Eu2(SO4)3 in R-3c by r2SCAN -> density of states effective mass for electrons 7.6 m_0, conduction-band effective DOS at room temperature 5.2e+20 cm⁻³, energy difference from the first conduction band to the next with the same spin 0.00 eV, E$_{CBM}$(opposite spin) − E$_{CBM}$ 3.91 eV, valence-band hole effective mass 10 m_0, effective hole mass for density of states calculations 7.7 m_0
ZnSnSi4O10 in P4/ncc by r2SCAN -> density of states effective mass for electrons 12 m_0, conduction-band effective DOS at room temperature 1.1e+21 cm⁻³, CB1–CB2 separation 0.00 eV, valence-band hole effective mass 3.9 m_0, effective hole mass for density of states calculations 3.5 m_0, effective density of states at the valence band edge at room temperature 1.6e+20 cm⁻³
tetragonal PuKTe$_{4}$ in P4/nbm, no. 125 by r2SCAN+rVV10 -> density of states effective mass for electrons 5.8 m_0, conduction-band effective DOS at room temperature 3.5e+20 cm⁻³, energy difference from the first conduction band to the next with the same spin 0.00 eV, valence-band hole effective mass 4.1 m_0, effective hole mass for density of states calculations 5.2 m_0, effective density of states at the valence band edge at room temperature 3e+20 cm⁻³
orthorhombic Sn$_{2}$Mg$_{3}$O$_{7}$ in Cmc2$_{1}$, no. 36 by r2SCAN -> density of states effective mass for electrons 0.33 m_0, conduction-band effective DOS at room temperature 4.7e+18 cm⁻³, CB1–CB2 separation 2.03 eV, valence-band hole effective mass 7.0 m_0, effective hole mass for density of states calculations 13 m_0, effective density of states at the valence band edge at room temperature 1.1e+21 cm⁻³
Ba4PaIr3O12 in R-3m by r2SCAN -> density of states effective mass for electrons 5.6 m_0, conduction-band effective DOS at room temperature 3.4e+20 cm⁻³, CB1–CB2 separation 1.06 eV, valence-band hole effective mass 2.1 m_0, effective hole mass for density of states calculations 4.0 m_0, effective density of states at the valence band edge at room temperature 2e+20 cm⁻³
PdSBrCl in P-1 by r2SCAN+rVV10 -> density of states effective mass for electrons 3.4 m_0, conduction-band effective DOS at room temperature 1.6e+20 cm⁻³, CB1–CB2 separation 0.00 eV, valence-band hole effective mass 2.5 m_0, effective hole mass for density of states calculations 5.1 m_0, effective density of states at the valence band edge at room temperature 2.9e+20 cm⁻³
brownmillerite In$_{2}$Sr$_{2}$O$_{5}$ by r2SCAN -> density of states effective mass for electrons 0.33 m_0, conduction-band effective DOS at room temperature 4.7e+18 cm⁻³, CB1–CB2 separation 2.71 eV, valence-band hole effective mass 0.77 m_0, effective hole mass for density of states calculations 2.0 m_0, effective density of states at the valence band edge at room temperature 7e+19 cm⁻³
cubic Pd$_{3}$CaO$_{4}$ in Pm-3n, no. 223 by HSE06 with spin–orbit coupling -> density of states effective mass for electrons 0.49 m_0, conduction-band effective DOS at room temperature 8.5e+18 cm⁻³, valence-band hole effective mass 1.1 m_0, effective hole mass for density of states calculations 0.89 m_0, effective density of states at the valence band edge at room temperature 2.1e+19 cm⁻³
orthorhombic ordered In$_{0.5}$Ga$_{0.5}$PS$_{4}$ in P222, no. 16 by r2SCAN+rVV10 -> density of states effective mass for electrons 6.8 m_0, conduction-band effective DOS at room temperature 4.4e+20 cm⁻³, CB1–CB2 separation 0.14 eV, valence-band hole effective mass 1.7 m_0, effective hole mass for density of states calculations 1.6 m_0, effective density of states at the valence band edge at room temperature 4.9e+19 cm⁻³
chiolite-type Cr$_{3}$Na$_{5}$F$_{14}$ by r2SCAN+U -> density of states effective mass for electrons 3.8 m_0, conduction-band effective DOS at room temperature 1.9e+20 cm⁻³, energy difference from the first conduction band to the next with the same spin 0.07 eV, effective hole mass for density of states calculations 22 m_0, effective density of states at the valence band edge at room temperature 2.5e+21 cm⁻³, E(VB) − E(VB−1) in the spin channel of the valence-band maximum 0.02 eV
monoclinic Ca$_{2}$LiIO$_{6}$ in P2$_{1}$/c, no. 14 by r2SCAN -> density of states effective mass for electrons 0.97 m_0, conduction-band effective DOS at room temperature 2.4e+19 cm⁻³, CB1–CB2 separation 0.64 eV, valence-band hole effective mass 11 m_0, effective hole mass for density of states calculations 16 m_0, effective density of states at the valence band edge at room temperature 1.6e+21 cm⁻³
δ-PbRbI$_{3}$ by r2SCAN+rVV10 -> density of states effective mass for electrons 1.5 m_0, conduction-band effective DOS at room temperature 4.4e+19 cm⁻³, CB1–CB2 separation 0.00 eV, valence-band hole effective mass 1.3 m_0, effective hole mass for density of states calculations 2.1 m_0, effective density of states at the valence band edge at room temperature 7.5e+19 cm⁻³
trigonal SnSrTeO$_{6}$ in P-31c, no. 163 by r2SCAN -> density of states effective mass for electrons 0.45 m_0, conduction-band effective DOS at room temperature 7.4e+18 cm⁻³, CB1–CB2 separation 0.74 eV, valence-band hole effective mass 6.1 m_0, effective hole mass for density of states calculations 9.5 m_0, effective density of states at the valence band edge at room temperature 7.3e+20 cm⁻³
tetragonal Ni$_{2}$Ba$_{2}$RbF$_{11}$ in I4/mmm, no. 139 by r2SCAN+U -> density of states effective mass for electrons 7.9 m_0, conduction-band effective DOS at room temperature 5.6e+20 cm⁻³, energy difference from the first conduction band to the next with the same spin 0.00 eV, valence-band hole effective mass 16 m_0, effective hole mass for density of states calculations 9.2 m_0, effective density of states at the valence band edge at room temperature 7e+20 cm⁻³
Na6MgBr8 in Fm-3m by r2SCAN+rVV10 -> density of states effective mass for electrons 0.33 m_0, conduction-band effective DOS at room temperature 4.9e+18 cm⁻³, CB1–CB2 separation 1.22 eV, valence-band hole effective mass 3.0 m_0, effective hole mass for density of states calculations 9.0 m_0, effective density of states at the valence band edge at room temperature 6.7e+20 cm⁻³
tetragonal BiMg$_{2}$Rb$_{2}$Sb in P4mm, no. 99 by r2SCAN+rVV10 -> density of states effective mass for electrons 0.13 m_0, conduction-band effective DOS at room temperature 1.2e+18 cm⁻³, CB1–CB2 separation 0.04 eV, valence-band hole effective mass 0.57 m_0, effective hole mass for density of states calculations 2.0 m_0, effective density of states at the valence band edge at room temperature 6.9e+19 cm⁻³